Calculated properties

formula, symmetry, method, bulk modulus B [GPa]
hexagonal Ag3 Ca3 P1 Sb2, P-62m, PET-OMat-S (machine-learned potential), 51
Zr3MoVRuSi3, Pm, PET-OMat-S (machine-learned potential), 165
tetragonal Au1 Ba2 Mg1, P4/mmm, PET-OMat-S (machine-learned potential), 22
tetragonal Al1 Ir1 Rh1 W1, I4/mmm, r²SCAN, 282